Calculated properties

fluorinated bixbyite In2O3(111), with 10.1 F per nm², surface In atom (bonded to 4 F and 2 O; 1.3 Å below the surface's top heavy atom) by r2SCAN on r2SCAN+rVV10 geometries (remark: one of several forms of this termination) → ground-state partial charge on In from Bader analysis 2.08 e, Bader charge on In in the core-hole state, including the charge of the hole 2.53 e